Within r²SCAN, H at the Σ13 (431) symmetric tilt grain boundary about [-111] in bcc Mo (lowest-energy interstitial site, one solute atom per 1.01 nm²) (remark: this method missed its lab check) is found to have an energy of the segregated solute minus that of the solute on an interstitial site in bulk Mo of -0.78 eV.